First-principles data

crystal & space group & functional & result \\
\hline
telluronevskite (Bi3TeSe2) & P-3m1 & r2SCAN+rVV10 & mean phonon frequency (Bi) 72 cm-1; mean phonon frequency (Te) 96 cm-1; mean phonon frequency (Se) 114 cm-1 \\
PtBiSe & No. 198 & r2SCAN & rms displacement along one axis at 298 K (Bi) 0.086 Å; rms displacement along one axis at 298 K (Pt) 0.086 Å; rms displacement along one axis at 298 K (Se) 0.091 Å \\